PBEsol on r2SCAN+rVV10 geometries predicts that a polar Pca2_1 HfO2(001) slab between the Ti faces of two TiN(111) electrodes shorted together (8 cation planes thick, rock-salt TiN strained to fit the film, abrupt single-domain model, polarization counted from cubic fluorite, with 1/2 O removed and 1/2 N added for each outermost cation at its top interface, polarized away from the top interface) (remark: not checked against measurements) has a shift in the top-electrode electron injection barrier, referenced to the stoichiometric interface of 0.38 eV. PBEsol on r2SCAN+rVV10 geometries predicts that a shorted Hf0.5Zr0.5O2-based FeCAP (Pca21 phase, (111) orientation) with Ir(111) electrodes (6 cation planes thick, ordered alloy, fcc Ir strained to fit the film, abrupt single-domain model, polarization counted from cubic fluorite, with 1/2 N added for each outermost cation at its top interface, polarized toward the top interface) (remark: not checked against measurements) has a shift in the top-electrode electron injection barrier, referenced to the stoichiometric interface of 0.02 eV. LDA on r2SCAN+rVV10 geometries gives a parallel-plate capacitor of wurtzite-type Al0.67Sc0.33N(0001) with both Mo(110) plates grounded (8 cation planes thick, ordered alloy with zigzag chains of the rarer cation, bcc Mo strained to fit the film, single domain, with Y in place of all the outermost cations at its top interface, polarized away from the top interface) (remark: not checked against measurements; carriers spilled into the film in r2SCAN+rVV10, so barriers and fields reflect a pinned band edge, not the interface) a shift in the top-electrode electron injection barrier, referenced to the stoichiometric interface of -1.27 eV. r2SCAN+rVV10 gives a Pca2_1 Hf0.5Zr0.5O2(001) ferroelectric capacitor with RuAl(110) top and bottom electrodes in short circuit (8 cation planes thick, ordered alloy, CsCl-type RuAl strained to fit the film, abrupt single-domain model, polarization counted from cubic fluorite, with 1/2 O removed and 1/2 N added for each outermost cation at its top interface, polarized toward the top interface) (remark: not checked against measurements) a shift in the top-electrode electron injection barrier, referenced to the stoichiometric interface of -0.02 eV. r2SCAN+rVV10 gives a shorted capacitor of polar (Pca21) HfO2 (111) between Ru(0001) electrodes (6 cation planes thick, hcp Ru strained to fit the film, abrupt single-domain model, polarization counted from cubic fluorite, with 1/2 O removed and 1/2 F added for each outermost cation at its top interface, polarized toward the top interface) (remark: not checked against measurements) a shift in the top-electrode electron injection barrier, referenced to the stoichiometric interface of -0.11 eV.